According to the study of adsorption in HSE06 (starting from r²SCAN's structures), the (010) orthorhombic Cs2NiAs2 surface (Cmcm) (slab: large) has an adsorption energy of CO by HSE06 of -0.28 eV.
According to the study of adsorption in HSE06 (starting from r²SCAN's structures), the (010) orthorhombic SmZrO2N surface (Pmn21) has an adsorption energy of CO by HSE06 of -0.33 eV.
At the the study of adsorption in HSE06 (starting from r²SCAN's structures) level, the (0001) hexagonal V10Ge5C6 surface (P-6m2) shows an adsorption energy of CO by HSE06 of -0.18 eV.
At the the study of adsorption in HSE06 (starting from r²SCAN+rVV10's structures) level, the (111) cubic HgSc2S4 surface (Fd-3m) (slab: large) shows an adsorption energy of CO by HSE06 of -0.61 eV.
According to the study of adsorption in HSE06 (starting from r²SCAN+rVV10's structures), the (001) triclinic Cu2TiCl6 surface (P-1) (slab: large) has an adsorption energy of CO by HSE06 of -0.53 eV.
According to the study of adsorption in HSE06 (starting from r²SCAN's structures), the (101) tetragonal CuZn2ScS4 surface (I-42m) (slab: large) has an adsorption energy of CO by HSE06 of -0.55 eV.
According to the study of adsorption in HSE06 (starting from r²SCAN's structures), the (100) monoclinic Ni3Pd2Si5 surface (P21/c) has an adsorption energy of CO by HSE06 of -0.41 eV.
At the the study of adsorption in HSE06 (starting from r²SCAN's structures) level, the (110) tetragonal AgAlGeS4 surface (I-4) (slab: large) shows an adsorption energy of CO by HSE06 of -0.06 eV.
At the the study of adsorption in HSE06 (starting from r²SCAN's structures) level, the (001) surface of Ba4Pd2TiO8 (Immm) (slab: large) shows an adsorption energy of CO by HSE06 of -0.40 eV.
According to the study of adsorption in HSE06 (starting from r²SCAN+rVV10's structures), the (010) orthorhombic ordered Sb2Se1.5S1.5 surface (Pmc21) has an adsorption energy of CO by HSE06 of -0.05 eV.
According to the study of adsorption in HSE06 (starting from r²SCAN's structures), the (012) monoclinic NiPd3Si4 surface (P21/m) has an adsorption energy of CO by HSE06 of -0.69 eV.
According to the study of adsorption in HSE06 (starting from r²SCAN's structures), the (102) surface of BeZnSi2As4 (C2) has an adsorption energy of CO by HSE06 of -0.75 eV.